Simulation summary

| crystal | symmetry | theory | calculated band gap [eV] | measured |
|---|---|---|---|---|
| Cs5ZrTiF13 | P3m1 | QSGW | 8.90 | - |
| La2YRuO6 | P21/c | HSE06 hybrid DFT | 2.06 | - |
| CuMg4V2O10 | P1 | HSE06 hybrid DFT | 2.64 | - |
| Cs5Ge2TeS6 | P-1 | HSE06 hybrid DFT | 2.10 | - |
| Rb3SeS2 | P-62m | HSE06 hybrid DFT | 2.12 | - |
| Ruddlesden-Popper Sr3Mo2O7 | I4/mmm | r2SCAN+rVV10 | 0.00 | - |
| Cu6B12O25 | C2 | r2SCANh | 1.98 | - |
| KMgZnSbTe | Pnma | HSE06+D3 | 1.17 | - |
| Cs2Ag3ZrF12 | C2 | r2SCAN meta-GGA | 0.87 | - |
| BaI2 | Fm-3m | r2SCAN meta-GGA | 4.01 | - |
| MnPd4Pt4 | I4/mmm | r2SCAN meta-GGA | 0.00 | - |
| BeTi2O5 | Cmcm | HSE06 hybrid DFT | 4.20 | - |
| Ni2Sc2O5 | P-3m1 | r2SCAN+U | 3.84 | - |
| K3Ag5F16 | P422 | r2SCAN meta-GGA | 0.88 | - |
| AuTaWTe5 | P-1 | r2SCAN+rVV10 | 0.00 | - |
| NiHfTe4 | P31m | r2SCAN+rVV10 | 0.00 | - |
| Ti3W5Ir2 | P4/mmm | r2SCAN meta-GGA | 0.00 | - |
| MgB13H11 | C2/m | r2SCAN meta-GGA | 4.58 | - |
| Si2BAs | I-42d | QSGW | 0.94 | - |
| Na3FeSc2Ir2O9 | P-6m2 | HSE06 hybrid DFT | 1.48 | - |
| LaRhO3 | Pnma | r2SCAN meta-GGA | 0.84 | band gap 1.6 eV (perovskite, approximate value) |
| Bi2IrO6 | R3 | r2SCAN meta-GGA | 0.00 | - |
| Cu2Be | Fm-3m | r2SCAN meta-GGA | 0.00 | - |
| Al6MoO12 | R-3 | HSE06 hybrid DFT | 3.43 | - |
| RuIrO5 | P42/mnm | r2SCAN+rVV10 | 0.00 | - |
| Ta3N5 | Cmcm | G0W0 with spin-orbit coupling | 2.22 | - |
| HfCuAg2 | P4/nmm | r2SCAN meta-GGA | 0.00 | - |
| Mg2TiO4 | P-3 | r2SCAN meta-GGA | 3.63 | - |
| Mo3TcC2 | P21 | r2SCAN meta-GGA | 0.00 | - |
| ZrOSe | P4/nmm | HSE06 hybrid DFT | 1.99 | - |
| TlFeO2 | P-62c | HSE06 hybrid DFT | 2.73 | - |
| GeWO5 | I4/mmm | r2SCAN+rVV10 | 1.81 | - |